DFT results

When a TlAgTe(100) slab (space group Pnma, #62) is calculated with r2SCAN, the surface energy is 0.24 J/m².

When a Hf5NiSn3(0001) slab (space group P6_3/mcm, #193) (spin-paired calculation) is calculated with r2SCAN, the surface energy is 1.57 J/m².

We ran r2SCAN on a Mn4FeAl5(110) slab (space group P4/mmm, #123) and found that its surface energy is 1.75 J/m².

We ran r2SCAN+rVV10 on a Li2PdSb(111) slab (space group Fm-3m, #225) and found that its surface energy is 0.62 J/m².

When a Sc2Ir5GeB2(211) slab (space group P4/mbm, #127) is calculated with r2SCAN, the surface energy is 2.00 J/m².

When a Sr8Al7(201) slab (space group P2_13, #198) is calculated with r2SCAN, the surface energy is 0.62 J/m².

We ran r2SCAN on an E-phase TiNiSi(201) slab (spin-paired calculation) and found that its surface energy is 2.62 J/m².

We ran r2SCAN on a Ta2O5(100) slab (space group Pmmn, #59) and found that its surface energy is 0.91 J/m².

We ran r2SCAN on a W2C(102) slab (space group Pbcn, #60) and found that its surface energy is 2.72 J/m².

We ran r2SCAN on a Nb4AlC3(0001) slab (space group P6_3/mmc, #194) and found that its surface energy is 2.34 J/m².

We ran r2SCAN on a Ba3Sr4O7(010) slab (space group Immm, #71) and found that its surface energy is 0.50 J/m².

We ran r2SCAN on the (211) surface of Hf3NbO (space group Pm-3m) and found that its surface energy is 2.13 J/m².

We ran r2SCAN+rVV10 on a Zr6Pd7Al16(211) slab (space group Fm-3m, #225) and found that its surface energy is 2.07 J/m².

We ran r2SCAN on the (101) surface of NbWSi (space group Pnma) and found that its surface energy is 2.49 J/m².

When a ThCr2Si2-type SrCo2Si2(103) slab (spin-paired calculation) is calculated with r2SCAN, the surface energy is 1.36 J/m².

We ran r2SCAN on an ordered Ga0.875Al0.125As(110) slab (space group F-43m, #216) and found that its surface energy is 0.74 J/m².